Calculated properties

We ran DFT (r2SCAN) on SrPd$_{2}$F$_{11}$ (space group I4/mcm, #140) and found that its site-averaged Pd spin moment (incl. induced contributions) is 0.49 μ_B. When As3Cu2PSi2 (space group C2) is calculated with DFT (r2SCAN), the E$_{f}$ is -0.08 eV/atom. When C$_{17}$H$_{15}$ClO$_{3}$S (space group P$\bar{1}$, #2) is calculated with r2SCAN+rVV10, the S 3p orbital occupancy per atom is 1.7, the sulfur 3p band centre (filled states only, valence band top at zero) is -7.40 eV, the Cl 3p orbital occupancy per atom is 5.1 and the chlorine 3p band centre (filled states only, valence band top at zero) is -3.19 eV. When CaB$_{4}$ (space group P4/mbm, #127) is calculated with DFT (r2SCAN), the orbital-resolved DOS at E$_{F}$ for Ca 3d (eV⁻¹ per Ca atom) is 0.19 and the orbital-resolved DOS at E$_{F}$ for B 2p (eV⁻¹ per B atom) is 0.11. We ran r2SCAN+rVV10 on RaAgAmS$_{3}$ (space group C2/m, #12) and found that its density of states at the Fermi level with spin-orbit coupling is 0.43 per eV per atom. When Ba$_{2}$HfSe$_{4}$ (space group I4/mmm, #139) is calculated with r2SCAN+rVV10, the incompressibility is 54 GPa. We ran DFT (r2SCAN) on Ba$_{3}$YZr$_{2}$O$_{9}$ (space group P$\bar{3}$m1, #164) and found that its resistivity–mean free path product along the worst axis is 54.0 ×10⁻¹⁶ Ω m² and its spin polarization P of the electric current is -100 %. When RaSr$_{2}$CoO$_{5}$ (space group I4/mcm, #140) is calculated with r2SCAN+U, the electron band mass is 8.50 m_0. When NbMnNi$_{6}$ (space group P4/mmm, #123) is calculated with DFT (r2SCAN), the resistivity–mean free path product along the worst axis is 26.3 ×10⁻¹⁶ Ω m² and the spin polarization P of the electric current is 26 %. When Ti$_{3}$TeS$_{8}$ (space group R$\bar{3}$m, #166) is calculated with r2SCAN+rVV10, the V$_{zz}$ at the Ti nucleus is 1.23 ×10²¹ V/m², the (V$_{xx}$ − V$_{yy}$)/V$_{zz}$ at the Ti site is 0.71, the Ti quadrupolar coupling magnitude is 7.36 MHz, the Ti NQR frequency ν$_{NQR}$ (highest line) is 1.49 MHz, the V$_{zz}$ at the Te nucleus is -5.86 ×10²¹ V/m² and the (V$_{xx}$ − V$_{yy}$)/V$_{zz}$ at the Te site is 0.00. We ran DFT (r2SCAN) on CdO (space group F-43m) and found that its mean Cd Bader volume is 17.7 Å³ and its mean O Bader volume is 14.9 Å³. When Sr$_{3}$Zn$_{4}$Al$_{4}$ (space group I$\bar{4}$3m, #217) is calculated with DFT (r2SCAN), the average Bader charge of Sr is 1.31 e, the average Bader charge of Zn is -1.50 e and the average Bader charge of Al is 0.52 e. We ran DFT (r2SCAN) on Sc$_{4}$ZnC$_{2}$Sb (space group P$\bar{6}$m2, #187) and found that its ω$_{p}$ is 3.70 eV, its v$_{F}$,rms is 4.91 ×10⁵ m/s, its figure of merit ρ$_{0λ}$ is 22.5 ×10⁻¹⁶ Ω m², its lowest plasma frequency ω$_{p}$ is 0.77 eV, its maximum plasma frequency is 4.50 eV and its figure of merit ρλ along the optimal transport axis is 15.8 ×10⁻¹⁶ Ω m². When α-CdIn$_{2}$Se$_{4}$ is calculated with r2SCAN+rVV10, the mean Cd Bader volume is 21.9 Å³, the mean In Bader volume is 21.0 Å³ and the mean Se Bader volume is 34.0 Å³. When WRuRhIr (space group Pmmm, #47) is calculated with DFT (r2SCAN), the W 5d orbital occupancy per atom is 4.7, the occupied W 5d band centre relative to E$_{F}$ is -3.78 eV, the Ru 4d orbital occupancy per atom is 7.2, the occupied Ru 4d band centre relative to E$_{F}$ is -3.13 eV, the Rh 4d orbital occupancy per atom is 8.1 and the occupied Rh 4d band centre relative to E$_{F}$ is -3.53 eV. We ran DFT (r2SCAN) on KCaCd2F8 (space group Pmmm) and found that its formation energy relative to the convex hull is 50 meV per atom, its cohesive energy E$_{c}$ is 3.78 eV/atom and its crystal density is 4.40 g/cm^3. When Tl$_{4}$GeBr$_{6}$ (space group P4/mnc, #128) is calculated with r2SCAN+rVV10, the Br 4p orbital occupancy per atom is 5.3 and the bromine 4p band centre (filled states only, valence band top at zero) is -2.04 eV. We ran DFT (r2SCAN) on ScIrZn (space group P-62m) and found that its spectral position of the reflectivity minimum is 580 nm and its reflectance at the dip is 40 %. When Ba3Y2OsO9 (space group P-3m1) is calculated with DFT (r2SCAN), the resistivity–mean free path product along the worst axis is 153 ×10⁻¹⁶ Ω m² and the spin polarization P of the electric current is 100 %. When AmSe2At2 (space group P-1) is calculated with r2SCAN+rVV10, the bandgap calculated with spin–orbit coupling (SOC) is 0.00 eV. We ran DFT (r2SCAN) on SrMgAu$_{2}$Ga (space group I$\bar{4}$m2, #119) and found that its d$_{NN}$(Au–Ga) is 2.68 Å, its d$_{NN}$(Mg–Au) is 2.68 Å and its d$_{NN}$(Sr–Au) is 3.37 Å. We ran r2SCAN+rVV10 on HfTaTe$_{4}$ (space group P2/m, #10) and found that its real part of the relative permittivity at 633 nm is 2.2 and its Im(ε) at 633 nm is 4.7. We ran DFT (r2SCAN) on Sr3YPt8 (space group R3m) and found that its R(450 nm) is 53 %, its R(550 nm) is 60 %, its R(633 nm) is 58 % and its R(650 nm) is 58 %. We ran r2SCAN+rVV10 on CsTl$_{5}$Bi$_{2}$ (space group Immm, #71) and found that its occupied Bi 6s band centre relative to E$_{F}$ is -10.48 eV, its Bi 6p orbital occupancy per atom is 3.3 and its occupied Bi 6p band centre relative to E$_{F}$ is -2.05 eV. We ran r2SCAN+rVV10 on GeS (space group P2$_{1}$/m, #11) and found that its average Bader charge of Ge is 0.82 e and its average Bader charge of S is -0.82 e. We ran DFT (r2SCAN) on RbCrP2S7 (space group C2) and found that its magnetic moment is 0.00 Bohr magnetons per atom. When PtVTe$_{4}$ (space group P2/m, #10) is calculated with r2SCAN+rVV10, the V$_{zz}$ at the V nucleus is -6.34 ×10²¹ V/m², the (V$_{xx}$ − V$_{yy}$)/V$_{zz}$ at the V site is 0.44, the V quadrupolar coupling magnitude is 7.97 MHz and the V NQR frequency ν$_{NQR}$ (highest line) is 1.67 MHz. We ran r2SCAN+rVV10 on TaMo2Te2Se4 (space group P3m1) and found that its Ta 5d orbital occupancy per atom is 4.2, its occupied Ta 5d band centre relative to E$_{F}$ is -2.34 eV, its Mo 4d orbital occupancy per atom is 5.2, its occupied Mo 4d band centre relative to E$_{F}$ is -3.35 eV, its Te 5s orbital occupancy per atom is 1.8 and its occupied Te 5s band centre relative to E$_{F}$ is -11.36 eV. We ran r2SCAN+rVV10 on C$_{6}$H$_{17}$NO$_{2}$P$_{2}$ (space group P$\bar{1}$, #2) and found that its second-order elastic constant C$_{44}$ is 7.0 GPa, its second-order elastic constant C$_{55}$ is 9.3 GPa, its second-order elastic constant C$_{66}$ is 8.9 GPa, its second-order elastic constant C$_{14}$ is 0.1 GPa, its second-order elastic constant C$_{15}$ is 0.8 GPa and its second-order elastic constant C$_{16}$ is -1.7 GPa. We ran hybrid DFT (HSE06) on Ba$_{2}$PrNbO$_{6}$ (space group P2$_{1}$/c, #14) (remark: 4f levels left out) and found that its calculated lowest direct bandgap is 4.59 eV. We ran DFT (r2SCAN) on YRh$_{3}$Si$_{2}$ (space group Imma, #74) and found that its incompressibility is 188 GPa. When Mg$_{2}$Hf$_{2}$Ir$_{3}$ (space group R$\bar{3}$m, #166) is calculated with DFT (r2SCAN), the resistivity–mean free path product along the worst axis is 22.1 ×10⁻¹⁶ Ω m².